DFT results

crystal & case & functional & remark & nuclear quadrupole coupling constant C_Q of ¹⁷O [MHz] & asymmetry parameter of the nuclear quadrupole interaction \\
\hline
amorphous ternary oxide containing gallium and zinc in a mole ratio of 5 to 1 & O atom (bonded to 2 Ga and 1 Zn; 3.49 Å from the defect) at an O vacancy (charge 0; the missing O was bonded to 3 Ga; nearest metals Ga at 1.5 Å, Ga at 1.6 Å, Ga at 2.3 Å, Ga at 3.4 Å and Ga at 3.4 Å) & DFT (r2SCAN) & such values missed their lab check; a learned potential made the glass & 4.21 & 0.87 \\
amorphous ternary oxide containing indium and gallium in a mole ratio of 2 to 1 & O atom (bonded to 1 In and 2 Ga at 1.83 to 2.17 Å), no defects, quench #8 & DFT (r2SCAN) & such values missed their lab check; a learned potential made the glass & 6.26 & 0.08 \\